With r2SCAN, we obtain for ScZr3Pd12 (P4/mmm, tetragonal) an average partial charge on scandium by Bader partitioning of 1.66 e, an average partial charge on zirconium by Bader partitioning of 1.81 e and an average partial charge on palladium by Bader partitioning of -0.59 e.
With HSE06, we obtain for Ag2SiO3 (P212121, orthorhombic) a calculated bandgap of 2.02 eV.
With r2SCAN+rVV10, we obtain for BiCu2Te2 (P63/mmc, hexagonal) an absorptive part of the interband relative permittivity at 3 eV of 13 and an absorptive part of the interband relative permittivity at 5 eV of 8.9.
With HSE06, we obtain for Sr4CrN4 (Pnma, orthorhombic) a calculated bandgap of 2.04 eV.